First-principles data

formula & case & theory & remark & Zn 1s BE shift (initial state only) vs. mean Zn BE of the defect-free film [eV] & defect-induced initial-state shift in the Zn 1s binding energy of the same atom [eV] \\
\hline
a-InGaZnO (In:Ga:Zn = 1:1:2) & Zn atom (bonded to 4 O; to 5 O without the defect; 1.60 Å from the defect) at an O vacancy (charge 0; the missing O was bonded to 1 Ga and 2 Zn; nearest metals Ga at 1.5 Å, Zn at 1.6 Å, Zn at 1.7 Å, Zn at 3.2 Å and Ga at 3.3 Å) & r2SCAN & not checked against measurements; a learned potential made the glass; with the core hole its sign may differ & 0.56 & 1.18 \\
a-InGaZnO (In:Ga:Zn = 3:1:2) & Zn atom (bonded to 4 O; 3.55 Å from the defect) at an O vacancy (charge +2; the missing O was bonded to 2 In and 1 Ga; nearest metals In at 2.3 Å, In at 2.4 Å, Ga at 2.6 Å, Zn at 3.4 Å and Ga at 3.5 Å) & r2SCAN & not checked against measurements; a learned potential made the glass; without the cell's charged background, about 0.2 eV higher per unit of positive charge; with the core hole its sign may differ & -0.40 & -0.07 \\
a-InGaZnO (In:Ga:Zn = 5:1:6) & Zn atom (bonded to 4 O; 3.62 Å from the defect) at an O vacancy (charge 0; the missing O was bonded to 2 In, 1 Ga and 1 Zn; nearest metals Ga at 1.6 Å, In at 1.8 Å, Zn at 2.3 Å, In at 2.7 Å and In at 3.5 Å) & r2SCAN & not checked against measurements; a learned potential made the glass; with the core hole its sign may differ & 0.16 & -0.11 \\
a-InGaZnO (In:Ga:Zn = 3:1:1) & Zn atom (bonded to 3 O; to 4 O without the defect; 2.06 Å from the defect) at an O vacancy (charge 0; the missing O was bonded to 2 In and 2 Zn; nearest metals In at 1.8 Å, Zn at 2.0 Å, Zn at 2.1 Å, In at 2.4 Å and Zn at 3.2 Å) & r2SCAN & not checked against measurements; a learned potential made the glass; with the core hole its sign may differ & 0.54 & 0.61 \\
amorphous InGaZnO4 of low density (5.24 g/cm³) & Zn atom (bonded to 4 O; 3.02 Å from the defect) at an O vacancy holding one H (charge +1; as H on metal; the missing O was bonded to 2 Ga and 1 Zn; nearest metals Ga at 1.8 Å, Ga at 1.9 Å, Zn at 2.6 Å, Zn at 3.0 Å and Zn at 3.2 Å) & r2SCAN & not checked against measurements; a learned potential made the glass; without the cell's charged background, about 0.2 eV higher per unit of positive charge; with the core hole its sign may differ & -0.15 & 0.12 \\
a-InGaZnO (In:Ga:Zn = 1:1:4) & Zn atom (bonded to 5 O; 2.42 Å from the defect) at interstitial H (charge -1; as a hydroxyl; nearest metals Zn at 2.2 Å, Zn at 2.4 Å, Zn at 2.4 Å, Ga at 2.6 Å and In at 2.9 Å) & r2SCAN & not checked against measurements; a learned potential made the glass; it may ionize in a larger cell; metals trap two of the electrons, and in HSE06 such forms are almost never as stable as charge +1; without the cell's charged background, about 0.2 eV higher per unit of positive charge; with the core hole its sign may differ & -0.12 & -0.39 \\
amorphous In-Ga-Zn oxide (In:Ga:Zn = 1:3:6) & Zn atom (bonded to 4 O; 3.75 Å from the defect) at an O vacancy (charge 0; the missing O was bonded to 1 In and 2 Zn; nearest metals Zn at 1.6 Å, Zn at 1.7 Å, In at 1.9 Å, Zn at 3.0 Å and Zn at 3.0 Å) & r2SCAN & not checked against measurements; a learned potential made the glass; with the core hole its sign may differ & -0.06 & 0.07 \\
amorphous gallium-zinc oxide (1:5 Ga:Zn) & Zn atom (bonded to 3 O; to 4 O without the defect; 2.75 Å from the defect) at an O vacancy (charge +2; the missing O was bonded to 4 Zn; nearest metals Zn at 2.3 Å, Zn at 2.7 Å, Zn at 2.8 Å, Zn at 3.4 Å and Zn at 3.7 Å) & r2SCAN & not checked against measurements; a learned potential made the glass; without the cell's charged background, about 0.2 eV higher per unit of positive charge; with the core hole its sign may differ & 0.85 & 0.62 \\
a-InGaZnO (In:Ga:Zn = 2:1:3) & Zn atom (bonded to 4 O; 3.58 Å from the defect) at an O vacancy holding one H (charge -1; as H on metal; the missing O was bonded to 1 In and 2 Zn; nearest metals Zn at 1.9 Å, Zn at 2.2 Å, In at 2.4 Å, In at 2.8 Å and Zn at 3.1 Å) & r2SCAN & not checked against measurements; a learned potential made the glass; it may ionize in a larger cell; metals trap two of the electrons, and in HSE06 such forms are almost never as stable as charge +1; without the cell's charged background, about 0.2 eV higher per unit of positive charge; with the core hole its sign may differ & 0.15 & -0.14 \\
amorphous In-Ga-Zn oxide (In:Ga:Zn = 2:1:1) & Zn atom (bonded to 3 O; to 4 O without the defect; 1.71 Å from the defect) at an O vacancy (charge 0; the missing O was bonded to 3 In and 1 Zn; nearest metals Zn at 1.7 Å, In at 1.8 Å, In at 2.2 Å, In at 2.6 Å and Zn at 3.5 Å) & r2SCAN & not checked against measurements; a learned potential made the glass; with the core hole its sign may differ & 0.80 & 1.02 \\
amorphous indium-zinc oxide (1:3 In:Zn) & Zn atom (bonded to 4 O; 3.52 Å from the defect) at an O vacancy holding one H (charge +1; as H on metal; the missing O was bonded to 1 In and 3 Zn; nearest metals Zn at 1.9 Å, Zn at 2.0 Å, In at 2.3 Å, Zn at 2.4 Å and Zn at 3.1 Å) & r2SCAN & not checked against measurements; a learned potential made the glass; without the cell's charged background, about 0.2 eV higher per unit of positive charge; with the core hole its sign may differ & -0.23 & 0.01 \\
amorphous Ga-Zn oxide (Ga:Zn = 1:1) & Zn atom (bonded to 4 O; 2.96 Å from the defect) at an O vacancy holding one H (charge +1; as H on metal; the missing O was bonded to 2 Ga and 2 Zn; nearest metals Zn at 1.8 Å, Zn at 2.0 Å, Ga at 2.5 Å, Zn at 3.0 Å and Ga at 3.0 Å) & r2SCAN & not checked against measurements; a learned potential made the glass; without the cell's charged background, about 0.2 eV higher per unit of positive charge; with the core hole its sign may differ & -0.02 & 0.01 \\
a-InGaZnO (In:Ga:Zn = 5:1:3) & Zn atom (bonded to 3 O; to 4 O without the defect; 1.81 Å from the defect) at an O vacancy (charge 0; the missing O was bonded to 1 Ga and 2 Zn; nearest metals Ga at 1.6 Å, Zn at 1.7 Å, Zn at 1.8 Å, In at 3.0 Å and Ga at 3.4 Å) & r2SCAN & not checked against measurements; a learned potential made the glass; with the core hole its sign may differ & 1.05 & 0.81 \\
amorphous Ga-Zn oxide (Ga:Zn = 2:1) & Zn atom (bonded to 4 O; 3.37 Å from the defect) at an O vacancy (charge +2; the missing O was bonded to 3 Ga; nearest metals Ga at 2.2 Å, Ga at 2.2 Å, Ga at 2.8 Å, Ga at 3.3 Å and Zn at 3.4 Å) & r2SCAN & not checked against measurements; a learned potential made the glass; includes a lasting rearrangement of the glass; without the cell's charged background, about 0.2 eV higher per unit of positive charge; with the core hole its sign may differ & -0.01 & -0.10 \\